DFT results

According to rev-vdW-DF2//r2SCAN+rVV10, bis(ethylbenzene)molybdenum adsorbed on a full inhibitor layer of acetylacetone (enol) (bound by Hacac → C5H7O2* + ½ H2; 3.4 per nm²) on bare TiN(100) slab (1.78 nm² cell) (remark: not checked against measurements) has an E_ads of the molecule (negative = bound) of -0.59 eV.